First-principles data

| Crystal | Space group | Method | Result |
|---|---|---|---|
| BaCa₃Pd intermetallic | #221 | PET-OMAD-S (machine-learned potential) | formation enthalpy -0.29 eV atom⁻¹ |
| Ag₃Ga intermetallic | #221 | DFT (LDA) | volume 15.8 Å³/atom |